1. Ge DB (O_3 back-bonds) with added H near the GeO$_{2}$/Ge(111) interface, 5.9 Å into the a-GeO$_{2}$ from interface 2: HSE06 (remark: one site in one model; its depth differs with its charge; a lower structure may be missing; not checked against measurements) binding energy of H relative to an interstitial H 4.7 Å into the amorphous GeO$_{2}$, E$_{F}$ at the valence-band maximum of Ge (positive = bound) 0.59 eV, H dissociation energy to an interstitial site 4.7 Å into a-GeO$_{2}$, E$_{F}$ at the germanium midgap (positive if bound) 1.25 eV